First-principles data

CCSD(T)//PBE0-D3(BJ) run on gas-phase reaction SnCl2(OH)2 → SnCl2(OH) + OH (remark: not checked against measurements) finished: bond dissociation enthalpy at 298 K = 364.8 kJ/mol
ωB97M-V//ωB97X-D3(BJ) run on gas-phase dissociative ionization e⁻ + MgCp(NCO) → MgCp + NCO⁺ + 2 e⁻ (remark: not checked against measurements) finished: thermochemical threshold energy at 0 K = 16.59 eV
r2SCAN run on amorphous InGaZnO_x (In/Ga/Zn molar ratio 2/1/2), O atom (bonded to 3 In; 1.67 Å from the defect) at interstitial H (charge -1; as a hydroxyl; nearest metals In at 2.6 Å, Zn at 2.7 Å, In at 2.7 Å, In at 2.7 Å and In at 2.8 Å) (remark: not checked against measurements; a learned potential made the glass; it may ionize in a larger cell; metals trap two of the electrons, and in HSE06 such forms are almost never as stable as charge +1; includes a lasting rearrangement of the glass; without the cell's charged background, about 0.2 eV higher per unit of positive charge; with the core hole its sign may differ) finished: initial-state O 1s binding-energy shift (relative to its element's mean in the defect-free film) = 0.35 eV, initial-state O 1s binding-energy shift (relative to the same atom without the defect) = 0.25 eV
r²SCAN+rVV10//rev-vdW-DF2 run on the reaction Ti(NH3)Cp2* → TiCp2* + NH3* on N/Ti-terminated TiN(100) (remark: the same calculation in rev-vdW-DF2 missed its lab check; the barrier may be far too high, as the path may not begin at the reactant's lowest pose) finished: activation barrier from the adsorbed reactant = 0.73 eV
LC-ωPBE-D3(BJ)/SMD//B3LYP-D4 run on H3O⁺-mediated Si–O bond hydrolysis in Si(OH)2F–OSiH3 (SiO2 cluster model) in aqueous solution, 3 extra explicit H2O, [etchant] = 1 M, associative pathway (remark: this method missed its lab check; probably too high, as the hydronium must stay beside the bond) finished: Gibbs energy barrier at 25 °C (largest rise from the reactants or any minimum reached first) = 84.4 kJ/mol, log10 of the Eyring rate per bond in s⁻¹ (25 °C, 1 mol/L of etchant) = -2.0
ωB97M-V//ωB97X-D3(BJ) run on gaseous SnFI2, name: fluorodiiodotin finished: I 5p share of the extra electron's orbital in the relaxed anion = 49 %, Sn 5s share of the extra electron's orbital in the relaxed anion = 24 %, Sn 5p share of the extra electron's orbital in the relaxed anion = 21 %, F 2p share of the extra electron's orbital in the relaxed anion = 5 %, root-mean-square radius of the extra electron's orbital in the relaxed anion = 2.5 Å
PBE0-D3(BJ)//ωB97X-D3(BJ) run on gas-phase dissociative ionization e⁻ + CoH(chd) → CoH + chd⁺ + 2 e⁻, chd: 1,3-cyclohexadiene (remark: not checked against measurements) finished: thermochemical threshold energy at 0 K = 9.52 eV
HSE06 ΔSCF run on HfO2/SiO2 gate stack on Si(110), O atom (bonded to 2 Si at 1.62 Å with an angle of 126°; 2.5 Å from the defect's centre; 2.5 Å into the amorphous SiO2 from the Si/SiO2 interface at the channel's upper face) at an O vacancy (charge 0; 2.5 Å into the amorphous SiO2 from the Si/SiO2 interface at the channel's upper face) in a stack (remark: atoms' shifts narrowly missed their lab check; one small model of the interface) finished: core-level O 1s binding-energy shift (relative to the mean line inside the amorphous SiO2 on the channel's upper face without the defect) = -0.22 eV
HSE06 on r²SCAN geometries run on low-density a-InGaZnO4 model with ρ = 5.53 g·cm⁻³, O atom (bonded to 1 In and 2 Ga; 1.66 Å from the defect) at interstitial H (charge -1; as a hydroxyl; nearest metals Zn at 2.4 Å, Ga at 2.4 Å, Ga at 2.5 Å, Ga at 2.6 Å and In at 2.7 Å) (remark: such values missed their lab check; a learned potential made the glass; metals trap two of the electrons, and in HSE06 such forms are almost never as stable as charge +1; includes a lasting rearrangement of the glass) finished: quadrupole coupling C_Q of ¹⁷O = 5.19 MHz
rev-vdW-DF2 run on splitting of Mo(PF3)3* into co-products Mo(PF3)2* and PF3* on the (110) face of molybdenum (remark: this method puts whole depositions too far uphill) finished: reaction energy (each species adsorbed separately) = -0.95 eV
transition-state theory on ωB97M-V//r²SCAN+rVV10 run on amorphous Al2O3 surface bearing 7.2 OH groups per nm², 1,3-dimethylimidazol-2-ylidene adsorbed, 1.11 nm² periodic slab model (remark: not checked against measurements; one patch of a glass that a learned potential made; the slab has a lower form) finished: Arrhenius activation energy of molecular desorption (250 °C) = 1.78 eV, log10 of the rate constant of molecular desorption in s⁻¹ (150 °C) = -3.2, log10 of the rate constant of molecular desorption in s⁻¹ (250 °C) = 0.9, log10 of the rate constant of molecular desorption in s⁻¹ (350 °C) = 3.6, log10 of the rate constant of molecular desorption in s⁻¹ (450 °C) = 5.6
LC-ωPBE-D3(BJ)/SMD//B3LYP-D4 run on Si–O bond cleavage in the borosilicate glass cluster model SiF3–OB(OH)3⁻ by aqueous OH⁻, 3 extra explicit H2O, [etchant] = 1 M, associative pathway (remark: this method missed its lab check; the change with temperature is unreliable; continuum solvation is poor at so high a charge) finished: log10 of the Eyring rate per bond in s⁻¹ (80 °C, 1 mol/L of etchant) = 3.0
TASK on r²SCAN+rVV10 geometries run on ferroelectric o-phase (Pca21) Hf0.5Zr0.5O2 (111) layer between two grounded Ru (0001) contacts, 6 cation planes thick, ordered alloy, hcp Ru strained to fit the film, abrupt single-domain model, polarization counted from cubic fluorite, with Ta in place of all the outermost cations and 1/2 O added for each outermost cation at its top interface, polarized away from the top interface (remark: the same calculation in HSE06 missed its lab check) finished: electron barrier (interface that the polarization points away from) = 1.47 eV, electron barrier (interface that the polarization points toward) = 2.44 eV, hole barrier (interface that the polarization points away from) = 3.86 eV, hole barrier (interface that the polarization points toward) = 2.89 eV
HISS run on N dangling bond (backed by three Ga) with added H near the interface of SiO2 on the polar faces of Al0.25Ga0.75N, N-face Al0.25Ga0.75N(000-1)/SiO2, interface no. 2, 1.1 Å on the Al0.25Ga0.75N side (remark: one site in one model; one charge is only metastable; a lower structure may be missing; the same calculation in HSE06 missed its lab check) finished: transition level above valence band of Al0.25Ga0.75N (+2/+1) = -0.09 eV
RPBE//rev-vdW-DF2 run on Ru(0001) with an adlayer of Cl atoms, periodic surface cell of 1.02 square nanometres (remark: a forced packing, past saturation) finished: mean formation energy per adsorbate (12.8 per nm², against Cl2(g)) = -0.84 eV
ωB97M-V//ωB97X-D3(BJ) run on unimolecular decomposition of HfF(NH2)(g) to Hf(NH2)(g) and F(g) (remark: not checked against measurements; the spin-orbit correction may lower a closed shell slightly too much) finished: bond dissociation energy at 0 K = 6.84 eV
r²SCAN + SOC run on LaPdGa6 (P4/mmm, tetragonal), r²SCAN geometry finished: ballistic conductance per area (across the (001) plane) = 0.276 ×10¹⁵ S/m², ballistic conductance per area (across the (100) plane) = 0.480 ×10¹⁵ S/m², ballistic conductance per area (across the (110) plane) = 0.459 ×10¹⁵ S/m², ballistic conductance per area (across the (101) plane) = 0.450 ×10¹⁵ S/m², ballistic conductance per area (across the (111) plane) = 0.444 ×10¹⁵ S/m²
scalar-relativistic r²SCAN run on an isolated pair of neutral Fe and Ir atoms, lowest electronic state found, spin-unrestricted finished: expectation value of S² (0.3 Å apart) = 0.76, expectation value of S² (0.35 Å apart) = 0.75, expectation value of S² (0.4 Å apart) = 3.75, expectation value of S² (0.45 Å apart) = 3.76, expectation value of S² (0.5 Å apart) = 3.76, expectation value of S² (0.6 Å apart) = 3.76
r2SCAN run on a-In-Ga-O (cation ratio In:Ga = 1:2), In atom (bonded to 6 O; 3.66 Å from the defect) at an O vacancy holding one H (charge +1; as H on metal; the missing O was bonded to 2 In and 1 Ga; nearest metals Ga at 1.9 Å, In at 2.2 Å, In at 2.4 Å, Ga at 3.0 Å and Ga at 3.4 Å) (remark: such values missed their lab check, which had only other elements; a learned potential made the glass; the sign means little, as η is near 1) finished: quadrupole coupling C_Q of ¹¹⁵In = 134 MHz, field-gradient asymmetry η = 0.97
r²SCAN+rVV10 run on amorphous SiO2 surface bearing 4.1 OH groups per nm², reaction [CHO2]* + Ru(tmm)(CO)3 → [CHO2]Ru(tmm)(CO)2* + CO (Ru(tmm)(CO)3 = tricarbonyl(trimethylenemethane)ruthenium) at a full inhibitor layer of HCOOH (bound by HCOOH + OH* → CHO2* + H2O; 4.1 per nm²), less one molecule per cell,, 1.45 nm² periodic slab model (remark: an unconfirmed saddle; one patch of a glass that a learned potential made; the slab has a lower form) finished: Bader charge of the reacting O atom at the transition state = -1.20 e, Bader charge of the reacting Ru atom at the transition state = 0.89 e, Bader charge of the reacting C atom at the transition state = 1.13 e
a mean-field microkinetic model on r²SCAN+rVV10//rev-vdW-DF2 (worse than guessing on published processes) run on Rh(EtCp)(chd)/purge/N2O/purge sequence for thermal Rh ALD on Rh(111), doses: 10 Pa for 2 s then 100 Pa for 10 s, with 5 s purges, chd: 1,3-cyclohexadiene (remark: this model missed its lab check; the model has no sink for the precursor's carbon, so any that stays limits growth; the slab's lower magnetic state isn't used; no growth of Rh, with solid C favoured; that may be false, as this functional puts deposition too far uphill) finished: net Rh growth per cycle (100 °C) = 0.00 atoms/nm², net Rh growth per cycle (200 °C) = 0.00 atoms/nm²
HSE06 on r²SCAN geometries run on CdTe (F-43m), coherent twin boundary on (111), a rotation twin, with 10×10²⁰ free electrons per cm³ (remark: not checked against measurements; the cell has little or no gap) finished: fault energy = 10.6 mJ/m²
r²SCAN+rVV10 on rescaled rev-vdW-DF2 geometries run on As filling a single Ni vacancy 3.8 Å beneath the δ-Ni2Si(100) surface with Ni termination, indexed with b < a < c, As off-site after relaxation (remark: the same calculation in rev-vdW-DF2 missed its lab check on pure metals; the clean slab may be magnetic; a host atom moved far off its site) finished: substitution energy (As taken from gaseous AsH3 minus 3/2 H2, Ni returned to ferromagnetic solid Ni) = 1.21 eV
ωB97M-V//ωB97X-D3(BJ) run on the gas-phase dissociative electron attachment e⁻ + InF3(SMe2) → InF2(SMe2) + F⁻ (remark: not checked against measurements) finished: thermochemical threshold energy at 0 K = 1.37 eV